compound; space group; system; method; result
BaIrSiO6; P312; +2% [11-20] uniaxial strain, lateral dimensions fixed; HSE03; net magnetic moment μ 0.3 Bohr magnetons per atom
Cu2FeCl4 (copper iron chloride); I-42m; -; MACE-MPA-0 (machine-learned potential); Debye temperature derived from elastic moduli 181.2 K